## H-Si(100) surface (2×1, 1 H on each dimer atom), etch step (*Si)2(*SiH)Si• + Cl2(g) → (*Si)2(*SiH)SiCl + Cl(g) (the dangling bond taking Cl from Cl2), 1.18 nm² cell
rev-vdW-DF2//r²SCAN+rVV10 results
remark: r2SCAN+rVV10 missed its lab check on barriers; semilocal DFT tends to lower or remove radicals' barriers
intrinsic activation barrier (referenced to the adsorbed reactants): 0.02 eV

## H-covered Ge(001)-2×1, reaction SnH4(g) + H* → SnH3* + H2(g) (exchange with a surface group; the two bonds swap partners) at a surface Ge atom, 2.56 nm² cell
HSE06-D3(BJ)//r²SCAN+rVV10 with a ωB97M-V cluster correction results
remark: not checked against measurements
transition-state energy relative to the adsorbed state: 2.05 eV
apparent activation energy (TS relative to the separated reactants): 1.69 eV
reverse reaction barrier relative to the adsorbed product state: 2.39 eV
overall energy barrier including desorption (largest rise from any state to a later one): 2.05 eV

## α-cristobalite SiO$_2$(101) surface with 4.9 single silanol groups/nm², reaction O-Zr(NMe2)(OH)2* + H2O → O-Zr(OH)3* + HNMe2 (co-reactant's ligand exchange; following O-H* + Zr(NMe2)4 → O-Zr(NMe2)3* + HNMe2 and then O-Zr(NMe2)3* + H2O → O-Zr(NMe2)2(OH)* + HNMe2 and then O-Zr(NMe2)2(OH)* + H2O → O-Zr(NMe2)(OH)2* + HNMe2; the grafted Zr is bonded to one O and one OH of the surface), 1.63 nm² cell
HSE06-D3(BJ)//r²SCAN+rVV10 results
remark: r2SCAN+rVV10 missed its lab check on barriers
transition-state energy above the adsorbed reactants: 0.41 eV
ΔE‡ relative to separated reactants: -0.40 eV
reverse barrier height measured from the adsorbed product state: 1.06 eV
overall energy barrier including desorption (largest rise from any state to a subsequent one): 0.97 eV

## a-Si$_3$N$_4$ surface at coverages of 4.3 nm⁻² for NH$_2$ and 4.3 nm⁻² for NH, etch step (*N)3Si(NH2) + HF(g) → (*N)3SiF + NH3(g) (HF replacing NH2, with a neighbouring group of the surface as the proton's relay), at the Si that starts bonded to N at 1.72, N at 1.75, N at 1.77 and N at 1.77 Å, whose 1.72 Å bond breaks, 1.16 nm² cell
RPBE//r²SCAN+rVV10 results
remark: r2SCAN+rVV10 missed its lab check on barriers; its edge-sharing tetrahedra may be unusually reactive; one patch of a glass that a learned potential made; one site of one small amorphous model; the surface is metastable, as it has a lower form
intrinsic activation barrier (referenced to the adsorbed reactants): 1.41 eV
E(TS) − E(separated reactants): 0.77 eV
activation energy of the reverse reaction starting from the adsorbed products: 1.93 eV
overall energy barrier (largest increase from any state to a subsequent one, including desorption): 1.41 eV